Simulation summary

B20 ruthenium monosilicide, biaxially strained by +0.75% in the (001) plane; GGA-PBEsol; volume: 13 Å³/atom
ordered Sc₀.₂₅Al₀.₇₅N (space group P3m1, #156), biaxially strained by -0.5% in the (0001) plane; PET-MAD-S 1.6 (machine-learned potential); mean lattice thermal conductivity at 300 K: 91.66 W/(m K); lattice thermal conductivity across the c axis at 300 K: 116.7 W/(m K); lattice thermal conductivity along the c axis at 300 K: 41.70 W/(m K); mean lattice thermal conductivity at 300 K with a single isotope of each element: 91.73 W/(m K)
BaMnZnF₆ (space group P312, #149); MACE-MPA-0 (machine-learned potential); shear modulus (Hill average): 19.48 GPa; Young's modulus (Hill average): 52.26 GPa; elastic constant C11: 89.91 GPa; elastic constant C12: 49.89 GPa; elastic constant C13: 39.22 GPa; elastic constant C33: 67.54 GPa
Ba3Lu4O9 (space group R32), -2% biaxial strain in the (0001) plane; r²SCAN; lattice constant a: 5.879 Å; lattice constant c: 25.16 Å; density: 8.308 g/cm³; mean distance to the nearest neighbour: 2.252 Å; shortest distance from Ba to its first shell of neighbours: 2.663 Å; longest distance from Ba to its first shell of neighbours: 2.749 Å
ScAuO₂ (space group R3̄m, #166); PBEsol+U (remark: without LO-TO splitting); highest zone-center phonon: 663 cm-1
Li2RaGeSe4 (space group I-42m), -0.8% biaxial strain in the (001) plane; PET-MAD-S 1.6 (machine-learned potential); energy relative to the unstrained cell: 0.533 meV/atom; mean in-plane stress, positive in tension: -0.393 GPa
Ba₂IrAgN (space group P4/mmm, #123); rev-vdW-DF2; calculated band gap: 0.0 eV
SrAg₂Ge₂ (space group I4/mmm, #139); r²SCAN; density: 6.931 g/cm³; mean distance to the nearest neighbour: 2.726 Å; lattice constant a: 4.457 Å; lattice constant c: 10.82 Å; mean distance from the Ag site to its 4 nearest neighbours: 2.675 Å [measured: a = 4.45, c = 10.85 Å (ThCr2Si2 type)]